LaBiRuAlO₆ in R3, no. 146 by BEEF-vdW => V/N 12.1 Å3/atom